| crystal | symmetry | method | result |
|---|---|---|---|
| tantalum nickel beryllium boride Ta₃Ni₃BeB₂ | P6̄2m | r²SCAN | magnetic moment 0.00 μB per atom |
| alpha-manganese sulfide | Fm3̄m | HSE | magnetic moment 0.00 μB per atom |
| lithium copper niobium selenide LiCu₂NbSe₄ | I4̄ | r2SCAN+rVV10 | density 5.06 g/cm³; energy above competing phases 130 meV/atom; cohesive energy 4.08 eV/atom |
| TlAg2I3 | P-4m2 | r2SCAN+rVV10 | volume 35.1 Å³ per atom |